Computed values

- cubic zinc telluride, interstitial H atom adjacent to a P atom occupying a Te lattice site, charge 0, C3v symmetry, atom: the defect's P, with 1 H and 3 Zn as neighbours: r²SCAN (remark: the defect has a further local mode, which wasn't calculated) single-atom (Einstein) wavenumber (stiffest axis, with all other atoms held) 435 cm-1, single-atom (Einstein) wavenumber (middle axis, with all other atoms held) 314 cm-1, single-atom (Einstein) wavenumber (softest axis, with all other atoms held) 313 cm-1
- OH adsorbed on I-precovered Mo(321) with 6.3 I atoms per nm², supercell area of 1.11 nm²: r²SCAN+rVV10//rev-vdW-DF2 (remark: the same calculation in rev-vdW-DF2 missed its lab check on clean surfaces) formation energy (against H2O(g) and H2(g)) -1.36 eV, change in adsorption energy from the clean surface (positive if weaker) 0.62 eV
- Ga diffusion in bulk Rh: RPBE (remark: the same calculation in r2SCAN missed its lab check) activation energy including any defect formation 3.13 eV
- reaction Ru(cymene)(tmm)* → Ru(CH2C(CH)CH2)(cymene)* + H* on Ru(0001) precovered with 7.5 NH per nm², 1.59 nm² cell, cymene: p-cymene, tmm: trimethylenemethane: rev-vdW-DF2 (remark: this method missed its lab check on clean surfaces' barriers; the layer has a lower arrangement that the search missed; the clean surface's value is doubtful; it binds differently on the clean surface) energy of the transition state less that on the clean surface, both relative to the gas 1.15 eV
- clean monoclinic HfO2(-111) surface, band of the rock of CH3 bonded to Si (mixed with the antisymmetric Si-C stretch of CH3 bonded to Si; the 3rd highest in wavenumber of 3 such; 3 modes per cell) at the reacting site after the step SiMe3Cl → SiMe3* + Cl*, 1.3 nm² surface cell: GGA-PBEsol (remark: not checked against measurements; the product may have lower forms; rough, from few k-points) infrared intensity (per cell, summed over both in-plane directions) 12 km/mol
- CH2CCHC adsorbed on the Al-terminated Ni2Al3(10-11) surface: rev-vdW-DF2 net Bader charge on the adsorbate -3.50 e, work function change on adsorption (one adsorbate per 1.21 nm²) 0.16 eV, highest harmonic wavenumber of the adsorbate 2972 cm-1
- an O vacancy with added 2 H near the interface of Al2SiO5 on GaN(0001), 0.8 Å into the amorphous Al2SiO5 from interface 1, the Ga face, (0001), of GaN against Al2SiO5: r²SCAN (remark: one site in one model; one charge is only metastable; the passivant doesn't stay bonded at the defect; its depth differs with its charge; the same calculation in HSE06 missed its lab check) transition level above valence band of GaN (+3/+2) -0.24 eV
- AlH(N(CH3)2)2 adsorbed on Al-terminated D023-ZrAl3(110): rev-vdW-DF2 zero-point energy change on adsorption 0.06 eV, net Bader charge on the adsorbate -1.24 e, work function change on adsorption (one adsorbate per 1.47 nm²) -0.73 eV, highest harmonic wavenumber of the adsorbate 3015 cm-1
- hexagonal La2O3(0001) hydroxylated to 10.0 OH groups/nm², O atom (bonded to C; accepting 3 H bonds from O) of intact adsorbed hexafluoroacetylacetone (enol), θ = 0.83 nm⁻²: PBEsol ΔSCF on r²SCAN+rVV10 geometries (remark: not checked against measurements; one of several forms of this termination; the surface is metastable, as it has a lower form; a bond of the surface opens; a little less sure, as it converged slowly) core-level O 1s binding-energy shift (relative to O bonded to C in gaseous Hhfac) -4.17 eV
- interstitial H near the interface of amorphous Al2O3 on amorphous SiO2, 0.7 Å into the amorphous SiO2 from interface 1, bonded to 1 O at charge +1, bonded to 2 Al at charge -1: r²SCAN (remark: one site in one model; its depth differs with its charge; the same calculation in HSE06 missed its lab check) transition level above valence band of amorphous Al2O3 (+1/-1) 2.76 eV
- amorphous SiO2 with a free OH coverage of 1.4 per nm², ligand transfer O* + COCl2 → O-COCl* + Cl*, which hands Cl to a top Si atom (originally bonded to 4 O), 1.45 nm² supercell: r²SCAN+rVV10 (remark: not checked against measurements; one patch of a glass that a learned potential made; the site is in a strained three-membered ring; the surface is metastable, as it has a lower form) adsorption energy before reaction (negative if bound) -0.54 eV, reaction energy (from the separated reactants to the product) -1.49 eV, reaction energy (from the separated reactants to the product, at the best site found) -1.78 eV
- beta-silicon nitride, Se atom occupying a N lattice site, charge -2, spin 1/2, on the N site with 3 Si at a mean 1.74 Å, about C1 symmetry, nucleus: Si with 3 N at 1.78 to 1.81 Å and 1 Se at 2.33 Å, with the most spin: HSE (remark: this charge is never the stable one; the isotropic part lacks core polarization) principal ²⁹Si hyperfine value (smallest in size) -407 MHz, principal ²⁹Si hyperfine value (middle in size) -416 MHz, principal ²⁹Si hyperfine value (largest in size) -512 MHz
- reaction Al(CH3)2(Cp)* → Al(CH3)2* + (Cp)* on Al/Cu-terminated θ-CuAl2(101): rev-vdW-DF2 (remark: this method missed its lab check) activation barrier from the adsorbed reactant 0.37 eV, energy of the transition state relative to the gas-phase reactant -0.87 eV
- near-interfacial interstitial H in a stack of nitrided SiO2 on the polar faces of 4H-SiC, d = 0.2 Å into a-SiO2 from interface #2, 4H-SiC(000-1) (C face)/SiO2 (nitrided), CN = 1 (to N) for q = +1, CN = 1 (to C) for q = -1: HSE (remark: one site in one model; includes a wider rearrangement of the stack; its rebonding leaves an atom further out short of a bond; this method missed its lab check) transition level above valence band of 4H-SiC (+1/-1) 1.64 eV, transition level below conduction band of 4H-SiC (+1/-1) 1.49 eV, transition level above valence band of amorphous SiO2 (+1/-1) 3.91 eV, transition level below conduction band of amorphous SiO2 (+1/-1) 3.56 eV
- amorphous In-Ga-O with In:Ga = 1:2, Ga atom (bonded to 5 O; 3.90 Å from the defect) at an O vacancy (charge 0; the missing O was bonded to 2 In and 1 Ga; nearest metals Ga at 1.6 Å, In at 1.7 Å, In at 2.7 Å, In at 2.9 Å and Ga at 3.4 Å): r²SCAN (remark: not checked against measurements; a learned potential made the glass; with the core hole its sign may differ) initial-state Ga 1s binding-energy shift (relative to its element's mean in the defect-free film) 0.17 eV, initial-state Ga 1s binding-energy shift (relative to the same atom without the defect) -0.19 eV
- T-phase (P42/nmc) Hf0.5Zr0.5O2 (100) film with 8 layers of metal ions and vacuum on both sides, orientation referred to a 3.6 × 3.6 × 5.2 Å cell, alternate Hf and Zr planes, 1 replacements of 3 O by 2 N on each surface per 37 Å² cell: PBEsol on r²SCAN+rVV10 geometries (remark: not checked against measurements; the bare film is only metastable; it may have no barrier to the lower form; only metastable) energy change from the bare film (per 3 O replaced by 2 N, taking up NH3 and giving off H2O, negative if favorable) 3.916 eV